{"compound": "monoclinic HfO2", "space_group": "P21/c", "system": "Sn on Hf's site next to interstitial Cu, charge 0, spin 1/2, about C1 symmetry, nucleus: Cu with 3 O at 1.97 to 2.03 Å, 1 Sn at 2.45 Å and 2 Hf at 2.75 Å, part of the defect, 2.45 Å from the atom with the most spin", "method": "r²SCAN on HSE06 geometries", "remark": "not checked against measurements; this charge is never the stable one", "quadrupole coupling eQVzz/h of ⁶³Cu [MHz]": -30.6}